r2SCAN predicts that cubic Cs₂RbCdF₆ (Fm3̄m) has a heat of formation of -2.54 eV per atom. r2SCAN+rVV10 predicts that hexagonal TlInBi (P6̄m2) has an average atomic basin volume of thallium from Bader analysis of 28.1 Å3, an average atomic basin volume of indium from Bader analysis of 27.3 Å3 and an average atomic basin volume of bismuth from Bader analysis of 32.4 Å3. HSE06 gives monoclinic Ac₂MnSnO₆ (C2/m) a calculated band-gap energy of 3.02 eV. r2SCAN+rVV10 predicts that K2NiF4-type Ba₂ZrS₄ has a Pugh's ductility index (B/G) of 1.95, a longitudinal elastic wave velocity (vl) of 4.99 km s⁻¹, a shear-wave speed cs of 2.75 km s⁻¹, an average elastic wave velocity vm of 3.07 km s⁻¹, a characteristic Debye temperature Θ of 302 K and a κph,min of 0.64 W/(m K).